Calculated properties

Compound; Case; Functional; Remark; Ga 2p3/2 XPS binding energy referred to the vacuum level of the surface before adsorption and calibrated to a single measured peak [eV]
amorphous InGaZnO4 with 6.9 OH per nm²; "surface Ga atom (bonded to 5 O; 4.4 Å below the adsorbate-free surface's top heavy atom) beside intact adsorbed TiCl4, coverage 0.86 per nm²"; r2SCAN ΔSCF on r2SCAN+rVV10 geometries; "its lab check passed, but had no case like this; one small patch, and a learned potential made the glass; the surface is metastable, as it has a lower form; its calibration, in a metal, may not carry over; a bond of the surface opens"; 1122.11